NbMnCo in Amm2, No. 38
functional: PBE
a: 7.936 angstrom
cell length b: 4.776 angstrom
lattice parameter c: 8.233 angstrom